The undissociated 60° dislocation in aluminium arsenide [F-43m, #216] (Burgers vector 1/2⟨110⟩, line along ⟨110⟩, glide plane (111), core structure: glide set, with a 5/7 ring and a single period, dipole array with cores 20 Å apart) was studied in r2SCAN meta-GGA (remark: not checked against measurements), where its shortest Al-As bond length at the As core equals 2.38 angstrom, its length of the most extended aluminum–arsenic bond at the arsenic core equals 2.60 angstrom and its homonuclear As-As bond length, As core equals 2.46 angstrom.